TiIr2Al (Fm-3m, cubic)
functional: HSE06 hybrid DFT
density of states within about 0.2 eV of the Fermi energy: 0.837 states/eV per atom
Fermi velocity averaged over the Fermi surface: 2.757 10⁵ m/s

ScTa6Nb2 (P-3m1), -1% uniaxial strain along [11-20]
functional: GGA-PBEsol
density of states within about 0.2 eV of the Fermi energy: 1.238 states/eV per atom
strain energy Es: 0.735 meV per atom
uniaxial tensile stress (negative in compression): -1.270 GPa

Ca4Ni4Al (C2/m, monoclinic), +1.5% equibiaxial strain in (010)
functional: HSE06 hybrid DFT
remark: doubtful
density of states within about 0.2 eV of the Fermi energy: 0.387 states/eV per atom

Pt2Ir3Al5 (P4/mmm, tetragonal)
functional: HSE06 hybrid DFT
density of states within about 0.2 eV of the Fermi energy: 0.172 states/eV per atom

TaIr2 (Fd-3m, cubic)
functional: HSE06 hybrid DFT
density of states within about 0.2 eV of the Fermi energy: 0.947 states/eV per atom

TaTi2SiC4 (P3m1), -3% biaxial strain in the (10-10) plane
functional: DFT-LDA
density of states within about 0.2 eV of the Fermi energy: 0.279 states/eV per atom

Ca2Ir3Pb (R-3m)
functional: r2SCAN meta-GGA
density of states within about 0.2 eV of the Fermi energy: 0.833 states/eV per atom

Ba4RhP (C2/m, monoclinic), -0.8% equibiaxial strain in (001)
functional: GGA-PBEsol
density of states within about 0.2 eV of the Fermi energy: 0.765 states/eV per atom
strain energy Es: 0.483 meV per atom
⟨σ∥⟩ (tension positive): -0.170 GPa

ZrTi4N5 (I4/mmm)
functional: TM
density of states within about 0.2 eV of the Fermi energy: 0.422 states/eV per atom

Sr2CuNi3P4 (P-4m2)
functional: SOGGA11
density of states within about 0.2 eV of the Fermi energy: 0.488 states/eV per atom

Mo3Cr2 (P4/mmm, tetragonal)
functional: BEEF-vdW
density of states within about 0.2 eV of the Fermi energy: 0.622 states/eV per atom

Mo3Cu (Pm-3n)
functional: GGA-PBEsol
density of states within about 0.2 eV of the Fermi energy: 0.816 states/eV per atom